Computed values

[r2SCAN+rVV10] α-cristobalite SiO2(101) with 4.9 single silanols per nm², reaction O-H* + AlMe2(OiPr) → O-AlMe2* + iPrOH (first ligand exchange), 1.63 nm² cell: zero-point correction to the activation barrier (from the adsorbed state) = -0.13 eV, zero-point correction to the transition-state energy (relative to the separated reactants) = -0.08 eV, zero-point correction to the adsorption energy before reaction = 0.05 eV, zero-point correction to the reaction energy (from the separated reactants to the separated products) = 0.03 eV
[r2SCAN+rVV10] clean Si(001)-2×1, reaction GeH3CH3(g) → GeH2CH3* + H* (dissociative adsorption) at the two atoms of one dimer (bare Si and bare Si), 2.36 nm² cell: zero-point correction to the activation barrier (from the adsorbed state) = -0.02 eV, zero-point correction to the transition-state energy (relative to the separated reactants) = 0.00 eV, zero-point correction to the adsorption energy before reaction = 0.02 eV, zero-point correction to the reaction energy (from the separated reactants to the product) = 0.05 eV
[r2SCAN+rVV10] Si0.5Ge0.5(100)-2×1 capped with one H per dimer atom, etch step (*Ge)(*GeH)(*Si)SiH + HCl(g) → (*Ge)(*GeH)(*Si)SiCl + H2(g) (HCl replacing H), at a site where one Si atom starts bonded to H at 1.49, Si at 2.36, Ge at 2.40, Ge at 2.45 Å, 1.22 nm² cell (remark: one random arrangement of the alloy): zero-point correction to the activation barrier (from the adsorbed state) = -0.04 eV, zero-point correction to the transition-state energy (relative to the separated reactants) = -0.01 eV, zero-point correction to the adsorption energy before reaction = 0.03 eV, zero-point correction to the reaction energy (from the separated reactants to the separated products) = -0.08 eV